Simulation summary

Crystal	Space group	Theory	net spin moment [Bohr magnetons per atom]
HfSbSiSe6	P-31m	r2SCAN+rVV10	0.0